Computed values

r2SCAN+rVV10 run on C9H10NO9Tb (space group P-1, #2) finished: elastic constant (C44) = 18.8 GPa, elastic constant (C55) = 11.2 GPa, elastic constant (C66) = 18.7 GPa, elastic constant (C14) = -2.5 GPa, elastic constant (C15) = 4.1 GPa, elastic constant (C16) = -3.3 GPa
r²SCAN run on V5In (space group Cmmm, #65) finished: formation energy = -0.01 eV per atom